{"formula": "Rb2NaInI2Cl2", "sg": "P2/m", "xc": "PBEsol", "remark": "doubtful: the cell and its end members may not have kept one structure", "energy of mixing from Rb2NaInI4 and Rb2NaInCl4 in the P2/m structure [meV/atom]": 40.66}